moly disilicide (I4/mmm, no. 139), Nb(Si) defect, element-rich limits at μi = μi(pure element) or where a vacancy formation energy reaches zero, other compounds neglected
functional: optB86b-vdW on r2SCAN geometries
remark: not checked against measurements; may not be converged with the cell's size
solution energy of Nb under Mo-rich conditions, relative to bulk Nb: 1.69 eV
solution energy of Nb under Si-rich conditions, relative to bulk Nb: 2.38 eV